Simulation summary

We ran r2SCAN meta-GGA on AgZn$_{2}$AlO$_{4}$ (space group I$\bar{4}$2m) and found that its static dielectric constant is 8.9.
We ran HSE06 + spin-orbit coupling on valence-band holes in MgHfPt$_{2}$Sb$_{2}$ (space group I$\bar{4}$2d) and found that its Seebeck coefficient at 600 K (doping 1e+18 per cm³) is 43 μV/K, its Seebeck coefficient at 600 K (doping 1e+19 per cm³) is 203 μV/K and its Seebeck coefficient at 600 K (doping 1e+20 per cm³) is 126 μV/K.
We ran r2SCAN meta-GGA on the magnesium 2p core state in corundum-type Mg$_{4}$Ta$_{2}$O$_{9}$ (reference: magnesium, in space group 194) and found that its binding energy from the valence band top is 47.64 eV, its binding energy shift is -1.86 eV, its initial state part of the shift is -4.09 eV and its screening part of the shift is 2.22 eV.
When Ba$_{2}$Sc$_{2}$O$_{5}$ (space group Ima2) is calculated with r2SCAN meta-GGA, the strongest Raman line is 621 cm-1, the strongest Raman line percent of area is 18, the strongest Raman line efficiency is 44 ×10⁻⁹ per cm per sr, the total Raman efficiency is 250 ×10⁻⁹ per cm per sr and the mean electronic permittivity is 3.98.
We ran r2SCAN+rVV10 on BaLa2Se4 (space group Cmcm) (at 600 K) and found that its cubic forces at classical thermal displacements percent of harmonic is 29, its four phonon percent of heat carrying phonons scattering is 30 and its tunnelling percent of conductivity is 30.
When Sc$_{2}$NiAg (space group P4/mmm) is calculated with r2SCAN meta-GGA, the plasma energy is 5.6 eV, the root mean square Fermi speed is 0.54 ×10⁶ m/s, the states of both spins at Fermi level is 0.71 per eV per atom, the electron phonon coupling lambda is 0.50, the transport electron phonon coupling is 0.58 and the phonon energy below which half of the transport coupling lies is 9.2 meV.
When Na$_{4}$ScSbO$_{6}$ (space group C2) (T/K = 600) is calculated with r2SCAN meta-GGA, the cubic forces at classical thermal displacements percent of harmonic is 23, the four phonon percent of heat carrying phonons scattering is 22 and the tunnelling percent of conductivity is 21.
We ran r2SCAN + spin-orbit coupling on mobile electrons in Ag$_{3}$Sc(PO$_{4}$)$_{2}$ (space group C2/m) and found that its Seebeck coefficient at 600 K (doping 1e+18 per cm³) is -525 μV/K, its Seebeck coefficient at 600 K (doping 1e+19 per cm³) is -329 μV/K, its Seebeck coefficient at 600 K (doping 1e+20 per cm³) is -149 μV/K and its Seebeck coefficient at 600 K (doping 1e+21 per cm³) is -40 μV/K.
We ran r2SCAN + spin-orbit coupling on mobile electrons in Ba$_{2}$S$_{3}$ (space group I4$_{1}$md) and found that its Seebeck coefficient at 900 K (doping 1e+18 per cm³) is -768 μV/K, its Seebeck coefficient at 900 K (doping 1e+19 per cm³) is -569 μV/K, its Seebeck coefficient at 900 K (doping 1e+20 per cm³) is -370 μV/K and its Seebeck coefficient at 900 K (doping 1e+21 per cm³) is -166 μV/K.
When Al$_{2}$Si$_{4}$O$_{10}$(O$_{2}$) (space group P$\bar{1}$) is calculated with r2SCAN+rVV10 (remark: without LO-TO splitting), the highest zone-center phonon is 1127 cm-1.
When Ca$_{6}$Bi$_{2}$AsP (space group P2$_{1}$/c) (T/K = 300) is calculated with r2SCAN+rVV10, the frequency below which heat is carried (50%) is 33 cm-1 and the frequency below which heat is carried (90%) is 204 cm-1.
We ran r2SCAN+rVV10 on BaSeF (space group C2/m) and found that its vibrational free energy (50 K) is 27 meV/atom, its vibrational free energy (100 K) is 21 meV/atom, its vibrational free energy (200 K) is -1 meV/atom, its vibrational free energy (298 K) is -35 meV/atom, its vibrational free energy (600 K) is -183 meV/atom and its vibrational free energy (1000 K) is -438 meV/atom.
We ran HSE06 + spin-orbit coupling on valence-band holes in Bi$_{2}$In$_{2}$Se$_{5}$ (space group P$\bar{3}$m1) and found that its Seebeck coefficient at 300 K (doping 1e+18 per cm³) is 10 μV/K, its Seebeck coefficient at 300 K (doping 1e+19 per cm³) is 10 μV/K, its Seebeck coefficient at 300 K (doping 1e+20 per cm³) is 13 μV/K and its Seebeck coefficient at 300 K (doping 1e+21 per cm³) is 17 μV/K.
We ran r2SCAN + spin-orbit coupling on valence-band holes in ordered Sc$_{0.25}$Ga$_{0.75}$N (space group Cm) and found that its Seebeck coefficient at 600 K (doping 1e+18 per cm³) is 760 μV/K, its Seebeck coefficient at 600 K (doping 1e+19 per cm³) is 561 μV/K, its Seebeck coefficient at 600 K (doping 1e+20 per cm³) is 364 μV/K and its Seebeck coefficient at 600 K (doping 1e+21 per cm³) is 177 μV/K.
We ran r2SCAN meta-GGA on CuAs$_{2}$O$_{6}$ (space group C2/m) (T/K = 600) and found that its median speed (heat carriers along the best direction) is 3.2 km/s and its median lifetime (heat carriers along the best direction) is 3.9 ps.
When half-Heusler TiCoSb is calculated with r2SCAN meta-GGA (remark: signs depend on the cell's orientation), the Pockels coefficient (r41) is -1.31 pm/V.